| Compound | Case | Theory | Remark | Result |
|---|---|---|---|---|
| NH$_{2}$-functionalized α-cristobalite SiO$_{2}$(101) (4.9 groups nm⁻²) | reaction N-H* + Ru(tmm)(CO)3 → N-Ru(CO)3(tmm·H)* (Ru(tmm)(CO)3 = tricarbonyl(trimethylenemethane)ruthenium), surface cell area 1.63 nm², p = 10 Pa | transition-state theory on ωB97M-V//r2SCAN+rVV10 | r2SCAN+rVV10 missed its lab check on sticking probabilities; a lower path may exist; the product can fall back, so it assumes a further step that takes 1 s; the slab has a lower form; the surface is metastable, as it has a lower form; with estimated vibrations | log10 of the net rate per site in s⁻¹, ignoring competing reactions (150 °C) -10.4; log10 of the net rate per site in s⁻¹, ignoring competing reactions (250 °C) -10.9; log10 of the net rate per site in s⁻¹, ignoring competing reactions (350 °C) -11.3; log10 of the net rate per site in s⁻¹, ignoring competing reactions (450 °C) -11.6 |
| bare TiN(100) slab | reaction [CH3O3S]* + Mo(CO)6 → [CH3O3S]Mo(CO)5* + CO at a full inhibitor layer of methanesulfonic acid (bound by MeSO3H → CH3SO3* + ½ H2; 5.6 per nm²), less one molecule per cell,, surface cell area 1.78 nm², p = 10 Pa | transition-state theory on rev-vdW-DF2//r2SCAN+rVV10 | not checked against measurements; with estimated vibrations | log10 of the net rate per site in s⁻¹, ignoring competing reactions (150 °C) -11.2; log10 of the net rate per site in s⁻¹, ignoring competing reactions (250 °C) -9.5; log10 of the net rate per site in s⁻¹, ignoring competing reactions (350 °C) -8.2 |
| bare Rh(111) surface | reaction [C4H9S]* + MoCl5 → Cl* + [C4H9S]MoCl4 at a full inhibitor layer of butanethiol (bound by BuSH → C4H9S* + ½ H2; 7.0 per nm²), A = 0.99 nm² per cell | optB88-vdW//r2SCAN+rVV10 | not checked against measurements; a surface atom is drawn up, over an unknown barrier; an inhibitor lifts off the surface, over an unknown barrier; from a constrained structure, not a true saddle; its electronic state is in doubt; r2SCAN+rVV10's magnetism here may be an artefact | transition-state energy (relative to the separated reactants) 2.58 eV |
| bare Cu(111) surface | HfCl4 adsorbed on a full inhibitor layer of isopropanol (bound by iPrOH → C3H7O* + ½ H2; 3.4 per nm²), less one molecule per cell,, A = 1.48 nm² per cell | rev-vdW-DF2//r2SCAN+rVV10 | not checked against measurements | molecular adsorption energy (negative if bound) -0.64 eV |
| amorphous HfO$_{2}$ film surface with an areal OH density of 6.7/nm² | reaction O-H* + Hf(NMe2)4 → O-Hf(NMe2)3* + HNMe2 (Hf(NMe2)4 = tetrakis(dimethylamido)hafnium) at a full inhibitor layer of FC6H4NH2 (bound by FC6H4NH2 + OH* → C6H5NF* + H2O; 3.3 per nm²), A = 1.19 nm² per cell | HSE06-D3(BJ)//r2SCAN+rVV10 | not checked against measurements; a surface atom is drawn up, over an unknown barrier; from a constrained structure, not a true saddle; one patch of a glass that a learned potential made; the inhibitors move aside, over an unknown barrier | transition-state energy (relative to the separated reactants) 0.31 eV; activation barrier (from the adsorbed state) 1.16 eV; shift of the transition-state energy by the inhibitor (inhibited less uninhibited surface, each at its best site) 2.36 eV |
| bare Mo(110) surface | reaction [C6H13S]* + MoCl5 → Cl* + [C6H13S]MoCl4* at a full inhibitor layer of hexanethiol (bound by HexSH → C6H13S* + ½ H2; 5.9 per nm²), less one molecule per cell,, surface cell area 1.54 nm², p = 10 Pa | transition-state theory on rev-vdW-DF2//r2SCAN+rVV10 | not checked against measurements; from a constrained structure, not a true saddle; the adsorbed precursor is ionized, so this holds only at about one per cell; the reference layer relaxed to a lower form; the top may be a constrained point on the way into the layer; with estimated vibrations | log10 of the rate constant of the reaction from the adsorbed state in s⁻¹ (400 °C) 3.1 |
| amorphous WO3 with 4.1 OH per nm² (a model of tungsten's native oxide) | reaction O-H* + MoCl5 → O-MoCl4* + HCl at a full inhibitor layer of acetic acid (bound by AcOH + OH* → C2H3O2* + H2O; 3.4 per nm²), 1.46 nm² cell | r2SCAN+rVV10 | an unconfirmed saddle; may be too low, as electrons probably enter the slab's coarsely sampled conduction band; one patch of a glass that a learned potential made | Bader charge of the reacting O atom at the transition state -1.02 e; Bader charge of the reacting H atom at the transition state 0.51 e; Bader charge of the reacting Mo atom at the transition state 2.22 e; Bader charge of the reacting Cl atom at the transition state -0.50 e |
| wurtzite ZnO(0001) surface hydroxylated with 5.6 OH/nm² at bridging sites | reaction [C4H9S]* + HfCl4 → Cl* + [C4H9S]HfCl3* at a full inhibitor layer of butanethiol (bound by BuSH + OH* → C4H9S* + H2O; 5.5 per nm²), surface cell area 1.44 nm², p = 10 Pa | transition-state theory on optB88-vdW//r2SCAN+rVV10 | not checked against measurements; from a constrained structure, not a true saddle; the polar slab has an unscreened field; the top may be a constrained point on the way into the layer; the top of the way in, as none of the reaction's own was located; with estimated vibrations | Arrhenius activation energy of the reaction from the adsorbed state (250 °C) 2.42 eV; log10 of the rate constant of the reaction from the adsorbed state in s⁻¹ (250 °C) -11.6; log10 of the forward rate per site in s⁻¹, ignoring the reverse reaction (250 °C) -20.7 |
| disordered RuO$_{2}$/Ru(0001) with 3.8 OH nm⁻², a stand-in for ruthenium's native oxide | reaction [C4H9S]* + Ru(EtCp)2 → EtCp* + [C4H9S]Ru(EtCp) (Ru(EtCp)2 = bis(ethylcyclopentadienyl)ruthenium) at a full inhibitor layer of butanethiol (bound by BuSH + OH* → C4H9S* + H2O; 3.8 per nm²), less one molecule per cell,, A = 1.57 nm² per cell | optB88-vdW//r2SCAN+rVV10 | not checked against measurements; its electronic state is in doubt; one patch of a glass that a learned potential made; the reference layer relaxed to a lower form | reaction energy (from the separated reactants to the separated products) 3.14 eV |
| amorphous TiO$_{2}$ film surface with an areal OH density of 4.1/nm² | reaction O-H* + HfCl4 → O-HfCl3* + HCl at a full inhibitor layer of trimethoxy(propyl)silane (bound by Si(nPr)(OMe)3 + H* → SiC5H13O2* + CH4O; 2.0 per nm²), surface cell area 1.46 nm², p = 10 Pa | transition-state theory on rev-vdW-DF2//r2SCAN+rVV10 | not checked against measurements; from a constrained structure, not a true saddle; one patch of a glass that a learned potential made; the rate leaves out the wait in a deeper state, so may be far too fast; the top may be a constrained point on the way into the layer; with estimated vibrations | log10 of the net rate per site in s⁻¹, ignoring competing reactions (150 °C) 1.9; log10 of the net rate per site in s⁻¹, ignoring competing reactions (250 °C) 2.2; log10 of the net rate per site in s⁻¹, ignoring competing reactions (350 °C) 1.8 |
| bare Co(0001) | reaction [C6H5N]H* + CoCp(CO)2 → [C6H5N]Co(CO)2* + CpH (CoCp(CO)2 = dicarbonyl(cyclopentadienyl)cobalt) at a full inhibitor layer of aniline (bound by aniline → C6H6N* + ½ H2; 2.0 per nm²), less one molecule per cell,, 1.47 nm² cell, gas at 10 Pa | transition-state theory on rev-vdW-DF2//r2SCAN+rVV10 | not checked against measurements; a structure isn't fully relaxed; other bonds change too; the product can fall back, so it assumes a further step that takes 1 s; with estimated vibrations | log10 of the net rate per site in s⁻¹, ignoring competing reactions (150 °C) -4.7; log10 of the net rate per site in s⁻¹, ignoring competing reactions (250 °C) -1.3; log10 of the net rate per site in s⁻¹, ignoring competing reactions (350 °C) 1.7 |
| bare W(110) surface | reaction Si(OH)(OtBu)3 → Si(OH)(OtBu)2* + OtBu* (Si(OH)(OtBu)3 = tris(tert-butoxy)(hydroxy)silane) at a full inhibitor layer of aniline (bound by aniline → C6H6N* + ½ H2; 2.7 per nm²), surface cell area 1.48 nm², p = 10 Pa | transition-state theory on optB88-vdW//r2SCAN+rVV10 | not checked against measurements; from a constrained structure, not a true saddle; with estimated vibrations | log10 of the rate constant of the reaction from the adsorbed state in s⁻¹ (250 °C) -45.2 |
| a-MoO$_{3}$ surface (4.1 OH nm⁻²) representing the native oxide of molybdenum | reaction Ru(PhEt)(Et-chd) → C16H21Ru* + H* (by C-H scission; Ru(PhEt)(Et-chd) = (1-ethyl-1,4-cyclohexadiene)(ethylbenzene)ruthenium), A = 1.46 nm² per cell | optB88-vdW//r2SCAN+rVV10 | r2SCAN+rVV10 missed its lab check on barriers; a lower path may exist; from a constrained structure, not a true saddle; its electronic state is in doubt; one patch of a glass that a learned potential made | activation barrier (from the adsorbed state) 1.61 eV; transition-state energy (relative to the separated reactants) -0.77 eV |
| hydroxylated monoclinic ZrO2(-111), with 4.5 bridging OH per nm², carrying the product of Ru(chd)(CO)3 → Ru(chd)(CO)2* + CO | reaction Ru(chd)(CO)2* + H2 → Ru(chd)(CO)2(H2) (which leaves the surface), surface cell area 1.33 nm², p = 10 Pa | transition-state theory on HSE06-D3(BJ)//r2SCAN+rVV10 | not checked against measurements | Arrhenius activation energy of the reaction from the adsorbed state (250 °C) 0.81 eV; log10 of the rate constant of the reaction from the adsorbed state in s⁻¹ (250 °C) 4.6; log10 of the reverse rate constant in s⁻¹ (250 °C) 9.0; Arrhenius activation energy of desorption of the gaseous product (250 °C) 0.69 eV; log10 of the rate constant of desorption of the gaseous product in s⁻¹ (250 °C) 11.0; log10 of the reaction probability per collision (250 °C) -8.1 |
| H-terminated Si$_{0.5}$Ge$_{0.5}$(100)-(2×1) (one H per dimer atom) | reaction Si-H* + HfCp(NMe2)3 → Si-Hf(C5H5)(NMe2)2* + HNMe2 (HfCp(NMe2)3 = (cyclopentadienyl)tris(dimethylamido)hafnium), surface cell area 1.22 nm², p = 10 Pa | transition-state theory on optB88-vdW//r2SCAN+rVV10 | r2SCAN+rVV10 missed its lab check on sticking probabilities; one random arrangement of the alloy; with estimated vibrations | log10 of the net rate per site in s⁻¹, ignoring competing reactions (150 °C) -0.4; log10 of the net rate per site in s⁻¹, ignoring competing reactions (250 °C) -0.8; log10 of the net rate per site in s⁻¹, ignoring competing reactions (350 °C) -1.0; log10 of the net rate per site in s⁻¹, ignoring competing reactions (450 °C) -1.2 |
| Si(100)-(2×1), with one H on each dimer atom, carrying the product of Si-H* + Ru(dmpd)2 → Si-Ru(dmpd)* + Hdmpd (with further changes of bonds) | reaction RuH(dmpd)* + H2 → RuH2* + Hdmpd, surface cell area 1.18 nm², p = 10 Pa | transition-state theory on r2SCAN+rVV10 | not checked against measurements; a higher saddle may lie on the way; includes a rearrangement of the surface; other bonds change too; the precursor's own reaction is doubtful | Arrhenius activation energy of the reaction from the adsorbed state (250 °C) 1.06 eV; log10 of the prefactor of the reaction from the adsorbed state in s⁻¹ (250 °C) 14.8; log10 of the rate constant of the reaction from the adsorbed state in s⁻¹ (250 °C) 4.6; log10 of the forward rate per site in s⁻¹, ignoring the reverse reaction (250 °C) -5.4 |
| Co native oxide surface model: wurtzite CoO(0001), 5.7 OH/nm², all bridging | reaction O-H* + Ru(tmm)(CO)3 → O-Ru(CO)3(tmm·H)* (Ru(tmm)(CO)3 = tricarbonyl(trimethylenemethane)ruthenium) at a full inhibitor layer of butylphosphonic acid (bound by BuPO3H2 → PC4H10O3* + H*; 2.8 per nm²), surface cell area 1.40 nm², p = 10 Pa | transition-state theory on optB88-vdW//r2SCAN+rVV10 | not checked against measurements; a higher saddle may lie on the way; a surface atom is drawn up, over an unknown barrier; an unconfirmed saddle; other bonds change too; the true top may be higher; this method nearly closes the oxide's gap; with estimated vibrations | Arrhenius activation energy of the reaction from the adsorbed state (250 °C) 0.68 eV; log10 of the rate constant of the reaction from the adsorbed state in s⁻¹ (250 °C) 6.4; log10 of the forward rate per site in s⁻¹, ignoring the reverse reaction (250 °C) 0.2 |
| amorphous Al$_{2}$O$_{3}$ film surface with an areal OH density of 7.2/nm² | reaction O-H* + HfCl4 → O-HfCl3* + HCl at a full inhibitor layer of bis(dimethylamino)dimethylsilane (bound by SiMe2(NMe2)2 + H* → SiC4H12N* + C2H7N; 1.8 per nm²), surface cell area 1.11 nm², p = 10 Pa | transition-state theory on r2SCAN+rVV10 | not checked against measurements; a lower path may exist; from a constrained structure, not a true saddle; one patch of a glass that a learned potential made; the slab has a lower form; the top may be a constrained point on the way into the layer; with estimated vibrations | log10 of the prefactor of the reaction from the adsorbed state in s⁻¹ (250 °C) 12.6; log10 of the rate constant of the reaction from the adsorbed state in s⁻¹ (250 °C) 1.0 |
| amorphous Si3N4 with 4.3 NH2 and 4.3 NH per nm², carrying the product of RuCpEt(CO)2 → RuC9H10O2* (with new covalent bonds) | H2 adsorbed, surface cell area 1.16 nm², p = 10 Pa | transition-state theory on rev-vdW-DF2//r2SCAN+rVV10 | not checked against measurements; one patch of a glass that a learned potential made; the reference surface relaxed to a lower form; the slab has a lower form | log10 of the equilibrium fractional coverage by the intact molecule, ignoring reactions (250 °C) -7.9 |
| bare C54-phase TiSi$_{2}$(001) | tetrakis(dimethylamido)hafnium adsorbed on a full inhibitor layer of ethanol (bound by EtOH → C2H5O* + H*; 5.1 per nm²), surface cell area 1.57 nm², p = 10 Pa | transition-state theory on r2SCAN+rVV10 | not checked against measurements; the slab has a lower form; with estimated vibrations | log10 of the equilibrium fractional coverage by the intact molecule, ignoring reactions (250 °C) -10.2 |
| bare Pt(111) surface | reaction [C4H9O3P]H* + MoO2Cl2 → [C4H9O3P]MoO2Cl* + HCl at a full inhibitor layer of butylphosphonic acid (bound by BuPO3H2 → PC4H10O3* + ½ H2; 4.8 per nm²), A = 1.67 nm² per cell | optB88-vdW//r2SCAN+rVV10 | not checked against measurements | transition-state energy (relative to the separated reactants) 0.14 eV; activation barrier (from the adsorbed state) 0.88 eV |
| bare Ru(0001) | dicarbonyl(cyclopentadienyl)cobalt adsorbed on a full inhibitor layer of acetic acid (bound by AcOH → C2H3O2* + ½ H2; 7.6 per nm²), less one molecule per cell,, 1.57 nm² cell | rev-vdW-DF2//r2SCAN+rVV10 | not checked against measurements | molecular adsorption energy (negative if bound) -0.42 eV |